Simulation summary

| crystal | symmetry | system | theory | remark | result |
|---|---|---|---|---|---|
| melt-quenched amorphous InGaZnO4 (quench rate 270 K/ps) | - | O atom (neighbours Ga at 1.85 Å (which has 4 O), Ga at 1.87 Å (4 O), In at 2.25 Å (3 O); 2.93 Å from the defect) at an O vacancy holding one H (charge 0; as H on metal; the missing O was bonded to 2 In and 1 Zn; nearest metals In at 1.8 Å, In at 2.0 Å, In at 2.6 Å, Ga at 3.2 Å and Ga at 3.3 Å) | HSE06 on r2SCAN geometries | a learned potential made the glass; this form is never the stable one in HSE06 | net s spin on the atom (in its PAW sphere) 0.008 electrons; net p spin on the atom (in its PAW sphere) 0.053 electrons |
| amorphous HfO2 with 6.7 OH per 100 Å² of surface | - | inhibitor layer of trichloro(propyl)silane (bound by Si(nPr)Cl3 + H* → SiC3H7Cl2* + HCl), supercell area of 1.19 nm² | ωB97M-V//r2SCAN+rVV10 | r2SCAN+rVV10 missed its lab check on layers' densities and losses; one patch of a glass that a learned potential made | saturation coverage (until sites run out or further molecules gain over 0.8 eV less than the first) 2.5 molecules per nm² |
| Si | - | point defect Re_i, charge -1, spin 1, about Td symmetry, nucleus: Si with 4 Si at 2.31 to 2.39 Å and 1 Re at 2.46 Å, 2.46 Å from the atom with the most spin, mean of 4 alike | HSE06 | sensitive to the k-mesh; the isotropic part lacks core polarization | principal ²⁹Si hyperfine value (smallest in size) 0.96 MHz; principal ²⁹Si hyperfine value (middle in size) -13.0 MHz; principal ²⁹Si hyperfine value (largest in size) -13.0 MHz |
| bcc W(100) with one adsorbed H atom per cell | - | 161 Å² surface cell | PBEsol + Boltzmann transport | the same calculation in r2SCAN missed its lab check; the bare face reconstructs in this cell | diffuseness 1 - p of electron scattering (share of drift momentum lost, 0 if specular) 0.551; added resistivity times thickness per surface of a thick film 9.53 μΩ cm nm; diffuse-scattering cross-section per defect 11.6 Å²; rise in resistivity times thickness over the clean surface's, scaled to one defect per nm² 2.00 μΩ cm nm |
| amorphous Ga-Zn oxide (Ga:Zn = 1:2) | - | Ga atom (bonded to 4 O; 3.54 Å from the defect) at an O vacancy (charge +2; the missing O was bonded to 2 Ga and 2 Zn; nearest metals Ga at 2.1 Å, Zn at 2.4 Å, Zn at 2.8 Å, Ga at 3.0 Å and Zn at 3.4 Å) | HSE06 on r2SCAN geometries | such values missed their lab check; a learned potential made the glass; includes a lasting rearrangement of the glass | quadrupole coupling C_Q of ⁷¹Ga 18.8 MHz |
| BH2OC(CH3)(CHC(CH3)(O)) surface species on Mo(321) | - | - | detailed balance with unit sticking on rev-vdW-DF2 | this method missed its lab check on binding energies | log10 of the desorption rate constant in s⁻¹ (200 °C) -19.7; log10 of the desorption rate constant in s⁻¹ (300 °C) -12.9; log10 of the desorption rate constant in s⁻¹ (400 °C) -8.2 |
| surface reaction CH3N(CH3)CH2CN(CH3)CH3_ads → CH3N(CH2)CH2CN(CH3)CH3_ads + H_ads on single-crystal Co(0001) | - | - | optB88-vdW//rev-vdW-DF2 | the same calculation in rev-vdW-DF2 missed its lab check | activation barrier from the adsorbed reactant 0.85 eV |
| amorphous Al2O3 with 7.2 OH per 100 Å² of surface | - | MoO2Cl2 adsorbed on a full inhibitor layer of CF3C2H4SH (bound by CF3C2H4SH + OH* → C3H4SF3* + H2O; 2.7 per nm²), 1.11 nm² periodic slab, gas held at 10 Pa | transition-state theory on HSE06-D3(BJ)//r2SCAN+rVV10 | not checked against measurements; one patch of a glass that a learned potential made; the slab has a lower form; with estimated vibrations | log10 of the equilibrium fractional coverage by the intact molecule, ignoring reactions (400 °C) -3.1 |
| clean Ru(0001) | - | reaction [CH3S]* + Ru(tmm)(CO)3 → [CH3S]Ru(tmm)(CO)2* + CO (Ru(tmm)(CO)3 = tricarbonyl(trimethylenemethane)ruthenium) at a full inhibitor layer of methanethiol (bound by MeSH → CH3S* + ½ H2; 6.3 per nm²), less one molecule per cell,, 1.57 nm² periodic slab, gas held at 10 Pa | transition-state theory on rev-vdW-DF2//r2SCAN+rVV10 | not checked against measurements; a spectator ligand has slipped on or left its metal; from a constrained structure, not a true saddle; with estimated vibrations | log10 of the rate constant of the reaction from the adsorbed state in s⁻¹ (250 °C) 7.8 |
| alpha-quartz SiO2 | P3_221 | point defect Ga_Si, net spin moment: 1 μB for charge 0, 0 μB for charge -1 | HSE06 | - | mass-weighted displacement ΔQ between the charge states (0/-1) 2.71 amu^½ Å; largest displacement of an atom between the charge states (0/-1) 0.21 Å |
| Zr–O bond cleavage in Zr(OH)3-OZr(OH)3 (a cluster model of ZrO2) by H3PO4 in aqueous solution | - | with 3 extra explicit water molecules and 1 M etchant, route where the new group first attaches to the metal | r2SCAN-D4/SMD//B3LYP-D4 | this method missed its lab check; includes the metal's uptake of water; the metal may hold too few waters; forms with a further bridge, which can be much lower, were left out | Gibbs energy of the third intermediate relative to the separated reactants (with the bond whole and a new group other than water on the metal, 25 °C) -97.9 kJ/mol; Gibbs energy of the fourth intermediate relative to the separated reactants (with the bond whole and a new group other than water on the metal, 25 °C) -117.7 kJ/mol; Gibbs energy of the fifth transition state relative to the separated reactants (Zr-O breaks, 25 °C) -58.0 kJ/mol; Gibbs energy of the product complex relative to the separated reactants (25 °C) -89.6 kJ/mol |
| TiSi2 | Fddd | freestanding 1.85 nm (010) film, slab of 27 atomic planes at 300 K, two silicon-terminated surfaces, each cut 0.72 Å above the next titanium plane, current flow parallel to [100], indexed with a shortest and c longest | PBEsol on rescaled r2SCAN geometries | not checked against measurements | ballistic conductance per width 13.3 G₀/nm; ballistic conductance per cross-sectional area 0.558 ×10¹⁵ S/m²; ratio to the bulk's ballistic conductance per area 0.830; ratio to the bulk's conductivity (at the same constant relaxation time) 0.577 |
| Zr–O bond cleavage in Zr(OH)3-OZr(OH)3 (a cluster model of ZrO2) by Cl⁻ in aqueous solution | - | with 3 extra explicit water molecules and 1 M etchant, route where the new group first attaches to the metal | ωB97M-V/SMD//B3LYP-D4 | this method missed its lab check; the change with temperature is unreliable; the metal has fewer neighbors than in many solids, so may react far more easily than its film; the metal may hold too few waters; ωB97M-V's barriers on metals are below measured ones; forms with a further bridge, which can be much lower, were left out | Gibbs energy barrier at 80 °C (largest rise from the reactants or any minimum reached first) 55.1 kJ/mol; log10 of the Eyring rate per bond in s⁻¹ (80 °C, 1 mol/L of etchant) 4.7 |
| Si(001)–SiO2 interface | - | O atom (bonded to 2 Si at 1.62 to 1.65 Å with an angle of 137°; 2.0 Å from the defect's centre; 1.9 Å into the amorphous SiO2 from the interface) at a Si dangling bond (backed by three O) with added F (charge 0; 2.9 Å into the amorphous SiO2 from the interface) in a stack | r2SCAN ΔSCF on HSE06 geometries | atoms' shifts narrowly missed their lab check; one small model of the interface | core-level O 1s binding-energy shift (relative to the mean line inside the amorphous SiO2 without the defect) -0.27 eV |
| Si3N4 | P63/m | β-Si3N4-type structure, in shear on (01-10) along [2-1-10], other stresses relaxed | PBEsol | - | true shear stress (at 18.4% shear strain) 17.3 GPa; true shear stress (at 18.8% shear strain) 16.6 GPa; true shear stress (at 19.2% shear strain) 14.6 GPa; true shear stress (at 21% shear strain) 14.6 GPa |
| model 3 of a 4H-SiC slab with SiO2-covered polar surfaces | - | O atom (bonded to 2 Si at 1.57 to 1.58 Å with an angle of 156°; 3.8 Å from the defect's centre; 2.8 Å into the amorphous SiO2 from the interface at the Si face (0001) of 4H-SiC) at a Si dangling bond (backed by three C) with added F (charge 0; 0.1 Å into the amorphous SiO2 from the interface at the Si face (0001) of 4H-SiC) in a stack | r2SCAN ΔSCF on HSE06 geometries | atoms' shifts narrowly missed their lab check; one small model of the interface | core-level O 1s binding-energy shift (relative to the mean line inside the amorphous SiO2 without the defect) -0.52 eV |